Computed values

VNi6Ge6 (P6/mmm), (10-11) surface, 7.5 Å film by r²SCAN -> mean nearest-neighbour distance 2.404 Å, geometric slab thickness excluding atomic radii 6.232 Å, separation of the closest pair of atoms 2.318 Å
Rb₂NaRhBr₆, (101̄0)-oriented slab, ≈13-Å-thick layer with the outermost Rb substituted by Cs, indices in the ordered crystal's lattice basis by HSE06 -> electron affinity χ 3.04 eV